First-principles data

iron palladium (FePd) (P6$_3$/mmc, #194), (10$\bar{1}$0) surface plane, 9.3 Å slab by GGA-PBEsol => mean density of states in a window of roughly ±0.2 eV centred on E$_F$ 0.804 states/eV per atom, near-E$_F$ spin polarization -62.34 %, maximum local spin moment 3.003 Bohr magnetons
Zr$_2$CN (P4/mmm, #123), (110) surface plane, 6.9 Å slab by GGA-PBEsol (remark: doubtful) => mean density of states in a window of roughly ±0.2 eV centred on E$_F$ 0.285 states/eV per atom
W3Mo2 (Fmmm), (010) surface, 9.0 Å film by PW91 => mean density of states in a window of roughly ±0.2 eV centred on E$_F$ 0.858 states/eV per atom
Fe$_2$Co (Fmmm, #69) by GGA-PBEsol (remark: doubtful) => mean density of states in a window of roughly ±0.2 eV centred on E$_F$ 0.793 states/eV per atom
Pd$_2$GeSi (Pmma, #51), (100) surface plane, 4.9 Å slab by GGA-PBE => mean density of states in a window of roughly ±0.2 eV centred on E$_F$ 0.205 states/eV per atom
nickel monosilicide (NiSi), thin film exposing the (010) face, thickness ≈ 10 Å by GGA-PBEsol => mean density of states in a window of roughly ±0.2 eV centred on E$_F$ 0.358 states/eV per atom
HfTe2 (P-3m1) by PBE+D3(BJ) => mean density of states in a window of roughly ±0.2 eV centred on E$_F$ 0.301 states/eV per atom, mean Fermi speed 5.072 10⁵ m/s
TiVSi4 (Amm2), (010) surface, 6.9 Å film by optB88-vdW => mean density of states in a window of roughly ±0.2 eV centred on E$_F$ 0.529 states/eV per atom